SrCa2Au (Pnma) by r2SCAN -> ΔEf -0.5 eV per atom
La3AlGe (Pmc21) by r2SCAN -> ΔEf -0.6 eV per atom
Fe5Co3 (Im-3m) by r2SCAN -> ΔEf -0.2 eV per atom
YRh2Si (P63/mmc) by r2SCAN -> ΔEf -1.1 eV per atom